Calculated properties

When GaAs grown at 900 °C (anion share 0.66) with Zn at a doping level of 10^19 cm⁻³ is calculated with r2SCAN, the log10 of the holes per cm³ is 19.00 and the supersaturation is -0.935 eV.

When H in an interstitial position (H_i) in BaNiO2 [Cmcm] is calculated with the study of a defect (r2SCAN, against HSE06's band edges), the defect's formation energy in mid-gap, under the growth that favours it is 1.35 eV.

When a half-Heusler ZrNiSn(1 1 1) slab [F$\bar{4}$3m, no. 216] (without spin polarization) is calculated with r2SCAN+rVV10, the surface energy is 2.11 J/m2.

We ran r2SCAN+rVV10 on the (0001) surface of BaAuSb [P63/mmc] and found that its surface energy is 0.93 J/m2.